{"formula": "NiO", "sg": "R-3m, rhombohedral", "xc": "AM05", "maximum local spin moment [Bohr magnetons]": 1.256, "observed": "ordered moment 2 μB (rhombohedral, for Ni, neutron diffraction)"}
{"formula": "Na3Cr4O8", "sg": "Pmmn, orthorhombic", "xc": "PBE+U", "maximum local spin moment [Bohr magnetons]": 2.850}
{"formula": "Li3Co2VO6", "sg": "C2/m", "xc": "PBEsol", "maximum local spin moment [Bohr magnetons]": 1.497}
{"formula": "HfTi2VO8", "sg": "P2, monoclinic", "case": "(010) plane strained biaxially by -0.8%", "xc": "PBEsol", "maximum local spin moment [Bohr magnetons]": 0.697, "E_strained − E_unstrained [meV/atom]": 1.528, "⟨σ∥⟩ (tension positive) [GPa]": -2.862}
{"formula": "Ni9Al2Ge", "sg": "P-3m1, trigonal", "xc": "WC", "maximum local spin moment [Bohr magnetons]": 0.000}
{"formula": "VI3O9", "sg": "P63", "xc": "PBE+U", "maximum local spin moment [Bohr magnetons]": 1.870}
{"formula": "NiGa2S4", "sg": "C2/m, monoclinic", "case": "uniaxially strained by +1% along [010]", "xc": "LDA", "maximum local spin moment [Bohr magnetons]": 0.832}
{"formula": "La4Ni3O10", "sg": "I4/mmm, tetragonal", "xc": "r²SCAN", "maximum local spin moment [Bohr magnetons]": 1.330}
{"formula": "BiVAs2Cl2", "sg": "Pm", "xc": "HSEsol", "maximum local spin moment [Bohr magnetons]": 2.138}
{"formula": "VLiI2F", "sg": "C2/m", "case": "on the lattice of VCuI2F", "xc": "HSE06", "maximum local spin moment [Bohr magnetons]": 2.107}
{"formula": "Nb3Mn4RuC2", "sg": "P4/mbm, tetragonal", "xc": "PBE", "maximum local spin moment [Bohr magnetons]": 0.010}
{"formula": "HfZrCrN3", "sg": "P3m1", "xc": "HSEsol", "maximum local spin moment [Bohr magnetons]": 2.706}
{"formula": "BiFeO3", "sg": "P4mm, tetragonal", "case": "(001) plane strained biaxially by +0.8%", "xc": "mBJ", "maximum local spin moment [Bohr magnetons]": 3.987, "observed": "unstrained BiFeO3 (perovskite, R3c): ordered moment 3.7 μB (for Fe, neutron diffraction)"}
{"formula": "Fe3CoSb8O16", "sg": "C222", "xc": "r²SCAN", "maximum local spin moment [Bohr magnetons]": 3.640}
{"formula": "BaLaCo2O6", "sg": "P4/mmm", "case": "+2% biaxial strain in the (001) plane, other dimensions held", "xc": "PBEsol", "remark": "doubtful", "maximum local spin moment [Bohr magnetons]": 1.742, "E_strained − E_unstrained [meV/atom]": 9.805}
{"formula": "EuCdZnP2", "sg": "P3m1, trigonal", "case": "(11-20) plane strained biaxially by +3%", "xc": "r²SCAN", "maximum local spin moment [Bohr magnetons]": 6.520}
{"formula": "Sr2CrMoO6", "sg": "Fm-3m, cubic", "xc": "r²SCAN", "remark": "doubtful: differences from other cells or methods may come from unequal k-meshes, smearings or other settings", "maximum local spin moment [Bohr magnetons]": 2.189}
{"formula": "ScVGe2O7", "sg": "Cmme, orthorhombic", "xc": "PBE+U", "maximum local spin moment [Bohr magnetons]": 1.880}
{"formula": "VHfZrNbO8", "sg": "I-4, tetragonal", "case": "external pressure of 6 GPa", "xc": "AM05", "maximum local spin moment [Bohr magnetons]": 1.416}
{"formula": "NaFe2O3", "sg": "P-3m1, trigonal", "case": "uniaxially strained by +1.5% along [1-100]", "xc": "PBEsol", "remark": "not the ground state", "maximum local spin moment [Bohr magnetons]": 3.838}
{"formula": "HfVO4", "sg": "P-4m2", "xc": "SCAN", "maximum local spin moment [Bohr magnetons]": 1.103}
{"formula": "CaNi2O4", "sg": "I41/a, tetragonal", "xc": "r²SCAN", "maximum local spin moment [Bohr magnetons]": 0.861}
{"formula": "CaMnSb2", "sg": "I4/mmm", "case": "at 8 GPa", "xc": "PBE0", "maximum local spin moment [Bohr magnetons]": 4.155}
{"formula": "Na2VSiO5", "sg": "P4/nmm, tetragonal", "xc": "PBE+U", "maximum local spin moment [Bohr magnetons]": 1.040}